At the ωB97M-V//ωB97X-D3(BJ) level, gaseous La(SH)2 (name: bis(sulfanyl)lanthanum) shows a La 6s character of the vertically ionized orbital of 51 %, a La 5d character of the vertically ionized orbital of 40 %, an ionized-orbital character not attributable to occupied free-atom shells (vertical ionization) of 8 % and an rms radius of the hole orbital for vertical ionization of 2.2 Å.
At the ωB97M-V//ωB97X-D3(BJ) level, gaseous LaCp (name: (cyclopentadienyl)lanthanum) (remark: a ground state's spin is unsure; spin-contaminated; not a one-electron transition, so may not be a spectrum's first strong band) shows a La 6s character of the vertically ionized orbital of 65 %, a La 5d character of the vertically ionized orbital of 28 %, an ionized-orbital character not attributable to occupied free-atom shells (vertical ionization) of 6 % and an rms radius of the hole orbital for vertical ionization of 2.4 Å.